{"formula": "CrGeON", "sg": "P4/mmm", "xc": "r2SCAN", "CIELAB lightness L*": 76, "CIELAB a*": 16, "color parameter b*": 20, "C*ab": 25}
{"formula": "AuLaSi", "sg": "P-6m2, #187", "xc": "r2SCAN", "CIELAB lightness L*": 68, "CIELAB a*": -5, "color parameter b*": 1, "C*ab": 5}